Calculated properties

F⁻-mediated hydrolysis of the Si–O linkage in the SiO$_2$ model compound SiF$_3$-OSiH$_3$ under aqueous conditions (explicit solvation by 3 further H2O, 1 mol dm⁻³ etchant, by an associative mechanism) was studied in ωB97M-V/SMD//B3LYP-D4 (remark: this method missed its lab check), where its decimal logarithm of the second-order Eyring rate coefficient per bond in dm³ mol⁻¹ s⁻¹ at 25 °C and infinite dilution equals 8.8.